Computed values

Task: estimate the r2SCAN+rVV10 on rev-vdW-DF2 geometries result for an ordered monolayer of the carboxylic acid C3H6O2 (R-COOH → RCOO* + ½ H2, R = ethyl) on bare Pt(111) (5 molecules per nm², 1 per cell) (remark: not checked against measurements).
Answer: reaction energy per molecule (from the uncoated surface and the gas, negative if favourable) -0.61 eV and work function of the uncoated surface 5.84 eV

Task: estimate the BEEF-vdW on rev-vdW-DF2 geometries result for an ordered monolayer of the thiol C11H24OS (R-SH → RS* + ½ H2, R = 11-hydroxyundecyl) on unmodified aluminum (111) (3.63 × 10¹⁴ molecules/cm², 1 per cell) (remark: not checked against measurements; a thicker slab binds a little more weakly).
Answer: reaction energy per molecule (from the uncoated surface and the gas, negative if favourable) -1.90 eV

Q: What does rev-vdW-DF2 give for an ordered monolayer of the thiol C11H25NS (R-SH → RS* + H*, R = 11-aminoundecyl, H* on a surface anion) on uncoated AlN(101̄0) substrate (4.32 × 10¹⁴ molecules/cm², 2 per cell) (remark: not checked against measurements)?
A: The reaction energy per molecule (from the uncoated surface and the gas, negative if favourable) is -3.93 eV and the reaction energy per area (from the uncoated surface and the gas, negative if favourable) is -17.0 eV/nm².

Q: What does rev-vdW-DF2 give for an ordered monolayer of the phosphonic acid C10H6F17O3P (R-PO(OH)2 → RPO3* + H2, R = 1H,1H,2H,2H-perfluorodecyl) on uncoated NiAl(110) substrate (2.47 × 10¹⁴ molecules/cm², 2 per cell) (remark: not checked against measurements)?
A: The reaction energy per molecule (from the uncoated surface and the gas, negative if favourable) is -2.79 eV, the reaction energy per area (from the uncoated surface and the gas, negative if favourable) is -6.9 eV/nm² and the work function of the uncoated surface is 4.89 eV.

Task: estimate the rev-vdW-DF2 result for an ordered monolayer of the carboxylic acid C7HF5O2 (R-COOH → RCOO* + H*, R = pentafluorophenyl, H* on a surface anion) on bare monoclinic HfO2(001) (1.9 molecules per nm², 1 per cell) (remark: not checked against measurements; the surface may rebuild to a lower form; the reference surface relaxed to a lower form).
Answer: reaction energy per molecule (from the uncoated surface and the gas, negative if favourable) -3.00 eV and reaction energy per area (from the uncoated surface and the gas, negative if favourable) -5.7 eV/nm²

Q: What does r2SCAN+rVV10 on rev-vdW-DF2 geometries give for an ordered monolayer of the amine C12H27N (R-NH2 → RNH2*, R = dodecyl) on bare Ag(111) (4.63 molecules per nm², 1 per cell) (remark: not checked against measurements)?
A: The reaction energy per molecule (from the uncoated surface and the gas, negative if favourable) is -1.48 eV and the work function of the uncoated surface is 4.53 eV.

Q: What does rev-vdW-DF2 give for an ordered monolayer of the carboxylic acid C13H26O2 (R-COOH → RCOO* + H*, R = dodecyl, H* on a surface anion) on uncoated GaN(101̄0) substrate (3.04 × 10¹⁴ molecules/cm², 1 per cell) (remark: not checked against measurements)?
A: The reaction energy per molecule (from the uncoated surface and the gas, negative if favourable) is -4.29 eV and the reaction energy per area (from the uncoated surface and the gas, negative if favourable) is -13.1 eV/nm².

Task: estimate the r2SCAN+rVV10 on rev-vdW-DF2 geometries result for an ordered monolayer of the alcohol C12H26O (R-OH → RO* + H*, R = dodecyl, H* on a surface anion) on bare wurtzite ZnO(10-10) (3.98 molecules per nm², 2 per cell) (remark: not checked against measurements; protons moved, so the layer isn't quite the equation's product).
Answer: reaction energy per molecule (from the uncoated surface and the gas, negative if favourable) -2.45 eV

Q: What does rev-vdW-DF2 give for an ordered monolayer of the amine C10H6F17N (R-NH2 → RNH2*, R = 1H,1H,2H,2H-perfluorodecyl) on unmodified tantalum (110) (3.72 × 10¹⁴ molecules/cm², 2 per cell) (remark: not checked against measurements)?
A: The reaction energy per molecule (from the uncoated surface and the gas, negative if favourable) is -1.71 eV, the reaction energy per area (from the uncoated surface and the gas, negative if favourable) is -6.4 eV/nm² and the work function of the uncoated surface is 5.06 eV.

Q: What does optB88-vdW on rev-vdW-DF2 geometries give for an ordered monolayer of the thiol C4H10S (R-SH → RS* + ½ H2, R = butyl) on bare tetragonal W₂N(001), of the β-Mo₂N type (3.64 × 10¹⁴ molecules/cm², 2 per cell) (remark: not checked against measurements; the uncoated surface has a lower, rebuilt form)?
A: The reaction energy per molecule (from the uncoated surface and the gas, negative if favourable) is -2.60 eV.

Task: estimate the optB88-vdW on rev-vdW-DF2 geometries result for an ordered monolayer of the amine C12H27N (R-NH2 → RNH2*, R = dodecyl) on bare m-ZrO₂(001) surface (2.48 × 10¹⁴ molecules/cm², 2 per cell) (remark: not checked against measurements; the surface may rebuild to a lower form; includes a rearrangement of the surface).
Answer: reaction energy per molecule (from the uncoated surface and the gas, negative if favourable) -2.83 eV

Task: estimate the rev-vdW-DF2 result for an ordered monolayer of the carboxylic acid C12H24O2 (R-COOH → RCOO* + H*, R = undecyl, H* on a surface anion) on bare rutile SnO2(110) (2.33 molecules per nm², 1 per cell) (remark: not checked against measurements; sensitive to the slab's thickness).
Answer: reaction energy per molecule (from the uncoated surface and the gas, negative if favourable) -3.29 eV and reaction energy per area (from the uncoated surface and the gas, negative if favourable) -7.7 eV/nm²

Q: What does rev-vdW-DF2 give for an ordered monolayer of the phosphonic acid C12H27O3P (R-PO(OH)2 → RPO3H* + ½ H2, R = dodecyl) on unmodified niobium (110) (3.72 × 10¹⁴ molecules/cm², 2 per cell) (remark: not checked against measurements)?
A: The reaction energy per molecule (from the uncoated surface and the gas, negative if favourable) is -4.05 eV, the reaction energy per area (from the uncoated surface and the gas, negative if favourable) is -15.1 eV/nm² and the work function of the uncoated surface is 4.70 eV.

Task: estimate the BEEF-vdW on rev-vdW-DF2 geometries result for an ordered monolayer of C6H6O (R-OH → RO* + ½ H2, R = phenyl) on unmodified ruthenium (0001) (3.97 × 10¹⁴ molecules/cm², 2 per cell) (remark: not checked against measurements; a ring has leant over, and binds through its carbons).
Answer: reaction energy per molecule (from the uncoated surface and the gas, negative if favourable) -0.83 eV

Q: What does rev-vdW-DF2 give for an ordered monolayer of the alcohol C8H18O (R-OH → RO* + ½ H2, R = octyl) on uncoated RuAl(110) substrate (3.99 × 10¹⁴ molecules/cm², 1 per cell) (remark: not checked against measurements; r2SCAN+rVV10's magnetism here may be an artefact)?
A: The reaction energy per molecule (from the uncoated surface and the gas, negative if favourable) is -1.68 eV, the reaction energy per area (from the uncoated surface and the gas, negative if favourable) is -6.7 eV/nm² and the work function of the uncoated surface is 4.95 eV.

Task: estimate the optB88-vdW on rev-vdW-DF2 geometries result for an ordered monolayer of the thiol C18H38S (R-SH → RS* + ½ H2, R = octadecyl) on unmodified copper (110) (5.58 × 10¹⁴ molecules/cm², 1 per cell) (remark: not checked against measurements; without the metal adatoms that real thiolates bind; a thicker slab binds a little more weakly).
Answer: reaction energy per molecule (from the uncoated surface and the gas, negative if favourable) -3.46 eV

Q: What does BEEF-vdW on rev-vdW-DF2 geometries give for an ordered monolayer of the silanetriol C6H7F9O3Si (O-H* + R-Si(OH)3 → O-Si(OH)2R* + H2O, R = 1H,1H,2H,2H-perfluorohexyl) on α-Al₂O₃(0001) hydroxylated to 15.3 bridge-bonded OH per nm² (2.56 × 10¹⁴ molecules/cm², 1 per cell) (remark: not checked against measurements; the silanes aren't cross-linked)?
A: The reaction energy per molecule (from the uncoated surface and the gas, negative if favourable) is -0.43 eV.

Q: What does optB88-vdW on rev-vdW-DF2 geometries give for an ordered monolayer of the sulfonic acid C10H5F17O3S (R-SO3H → RSO3* + H*, R = 1H,1H,2H,2H-perfluorodecyl, H* on a surface anion) on uncoated MgO(100) substrate (2.84 × 10¹⁴ molecules/cm², 1 per cell) (remark: not checked against measurements)?
A: The reaction energy per molecule (from the uncoated surface and the gas, negative if favourable) is -3.26 eV.

Q: What does BEEF-vdW on rev-vdW-DF2 geometries give for an ordered monolayer of the carboxylic acid C7H6O2 (R-COOH → RCOO* + ½ H2, R = phenyl) on unmodified rhenium (0001) (5.08 × 10¹⁴ molecules/cm², 2 per cell) (remark: not checked against measurements)?
A: The reaction energy per molecule (from the uncoated surface and the gas, negative if favourable) is -1.37 eV and the work function of the uncoated surface is 5.24 eV.

Q: What does optB88-vdW on rev-vdW-DF2 geometries give for an ordered monolayer of the phosphonic acid C12H24F3O3P (R-PO(OH)2 → RPO3H* + ½ H2, R = 12,12,12-trifluorododecyl) on unmodified iridium (111) (3.93 × 10¹⁴ molecules/cm², 1 per cell) (remark: not checked against measurements; a thicker slab probably binds a little more strongly)?
A: The reaction energy per molecule (from the uncoated surface and the gas, negative if favourable) is -2.79 eV.

Q: What does optB88-vdW on rev-vdW-DF2 geometries give for an ordered monolayer of the thiol C18H38S (R-SH → RS* + ½ H2, R = octadecyl) on bare ZrN(100) (3.82 molecules per nm², 2 per cell) (remark: not checked against measurements)?
A: The reaction energy per molecule (from the uncoated surface and the gas, negative if favourable) is -4.14 eV.

Q: What does rev-vdW-DF2 give for an ordered monolayer of the alcohol C8H18O (R-OH → RO* + ½ H2, R = octyl) on unmodified rhodium (111) (5.36 × 10¹⁴ molecules/cm², 1 per cell) (remark: not checked against measurements)?
A: The reaction energy per molecule (from the uncoated surface and the gas, negative if favourable) is -0.80 eV, the reaction energy per area (from the uncoated surface and the gas, negative if favourable) is -4.3 eV/nm² and the work function of the uncoated surface is 5.46 eV.